Simulation summary

Li1 O5 Si1 Ta1 in P2_1/c, No. 14 by the Bethe-Salpeter equation (on r2SCAN's bands) => Eb^BSE (lowest singlet exciton) 1.125 eV, energy of the first bright exciton relative to the lowest singlet exciton 339 meV, energy spacing from the lowest singlet exciton (S1) to the first nondark one 118 meV, total oscillator strength f_tot of the first bright exciton 0.18 per nm³, oscillator strength f of the lowest-energy bright exciton, maximized over light polarization 0.5 per nm³, singlet–triplet energy gap ΔEST 321.8 meV
Br1 N3 Pb1 in Pnma, No. 62 by DFT-r2SCAN => optical dielectric constant 5.00, lowest optical phonon frequency at Γ 22 cm⁻¹, highest optical phonon frequency for q → 0 including the nonanalytic term 2191 cm⁻¹
Mo1 Tc1 in Pm-3m, No. 221 by DFT-r2SCAN => crystal density 10.74 g/cm3, E_hull (compound itself excluded from the hull) 71 meV/atom, cohesive energy per atom 5.88 eV atom⁻¹, density of states at the Fermi level 1.12 per eV per atom
Ca1 Cl3 Tl1 in Pnma, No. 62 by r2SCAN+rVV10 => formation energy -2.18 eV atom⁻¹
ordered Rb0.5K0.5Te in P6_3/mmc, No. 194 by DD-RSH-CAM with spin-orbit coupling => computed bandgap 2.01 eV
I1 Si1 Y2 in R-3m, No. 166 by DFT-r2SCAN => net magnetic moment μ 0.00 μB per atom
Fe1 Li1 Sb1 in F-43m, No. 216 by DFT-r2SCAN => volume 19.4 Å³ per atom
Ba1 La2 Mg1 O5 in I4/mcm, No. 140 by DFT-r2SCAN (remark: without LO-TO splitting) => maximum zone-center phonon frequency (no LO-TO splitting) 623 cm⁻¹
Al1 Ba1 F6 K1 in P3m1, No. 156 by PBEsol, harmonic => PBEsol frequency of the lowest zone-center optical mode (imaginary given as negative) 95 cm⁻¹, highest zone-centre vibrational frequency in PBEsol neglecting LO–TO splitting 568 cm⁻¹, PBEsol-calculated frequency of the lowest-lying cell-doubling phonon (negative for an unstable mode) 59 cm⁻¹, GGA-PBEsol frequency of the leading phonon instability (negative, 0 if absent) 0 cm⁻¹, maximum phonon frequency (PBEsol) 650 cm⁻¹, ⟨ωph⟩ from PBEsol 266 cm⁻¹
Be1 O6 P2 in Aea2, No. 41 by r2SCAN+rVV10 => computed Eg^dir 6.89 eV
Cd1 In2 Rh3 in P-3m1, No. 164 by DFT-r2SCAN => volume 16.3 Å³ per atom
Sb1 Si1 Ta1 in P4/nmm, No. 129, element: Sb by PBEsol, harmonic => PBEsol frequency of the lowest zone-center optical mode (imaginary given as negative) 89 cm⁻¹, highest zone-centre vibrational frequency in PBEsol neglecting LO–TO splitting 367 cm⁻¹, PBEsol-calculated frequency of the lowest-lying cell-doubling phonon (negative for an unstable mode) 62 cm⁻¹, GGA-PBEsol frequency of the leading phonon instability (negative, 0 if absent) 0 cm⁻¹, maximum phonon frequency (PBEsol) 399 cm⁻¹, ⟨ωph⟩ from PBEsol 206 cm⁻¹